With RPBE//rev-vdW-DF2, we obtain for the reaction Si(CH3)2(OC(CH3)(CHC(CH3)(O)))* → acac* + Si(CH3)2* on Mo(110) (acac: acetylacetonate) a transition-state energy relative to the adsorbed reactant of 0.07 eV. Calculations on the reaction Ru(cymene)(tmm)* → Ru(CH2C(CH)CH2)(cymene)* + H* on Ru(0001) precovered with 10.1 H per nm² (1.59 nm² cell, cymene: p-cymene, tmm: trimethylenemethane) with rev-vdW-DF2 (remark: this method missed its lab check on clean surfaces' barriers; the search may have missed a lower arrangement of the layer) yield a transition-state energy relative to the adsorbed reactant of 0.19 eV.